Computed values

At the HSE06 hybrid DFT level, TiHfCN (Pmm2, orthorhombic) (on the lattice of TiNbCN) shows a computed band-gap energy of 0.00 eV.
According to HSE06 hybrid DFT, Ni3Sn4 (C2/m, monoclinic) (at 20 GPa) has a computed band-gap energy of 0.00 eV. Measurements on Ni3Sn4 (C2/m) at ambient pressure find a band gap of 0 eV (metallic, no gap).
According to HSE06 hybrid DFT, Al2NP (R3m, rhombohedral) has a computed band-gap energy of 0.32 eV.
At the r2SCAN+D3(BJ) level, BiHAt2 (P63/mmc) shows a computed band-gap energy of 1.12 eV.
According to Hartree-Fock, AgCd2AlTe4 (I-42m, tetragonal) (at 6 GPa) has a computed band-gap energy of 7.91 eV.
At the HSE06+D3(BJ) level, Zr3TiP2Te4 (Pm, monoclinic) shows a computed band-gap energy of 0.00 eV.
According to DFT-LDA, elemental bismuth-I (-1.5% uniaxial strain along [1-100]) has a computed band-gap energy of 0.00 eV. In experiments on unstrained Bi (R-3m), the smallest direct gap is 0.01 eV (0 K, L-point gap of a semimetal, indirect band overlap).
At the GAM level, CuBSe2 (C2/m, monoclinic) shows a computed band-gap energy of 0.00 eV.